I/NiSi(111) adlayer system with atomic I on the mixed Ni/Si termination, 1.16 nm² of surface per periodic cell by RPBE//rev-vdW-DF2 (remark: not checked against measurements; at best metastable in rev-vdW-DF2) → ΔEf per adsorbate at 8.6 nm^-2 vs. I2(g), mean -0.29 eV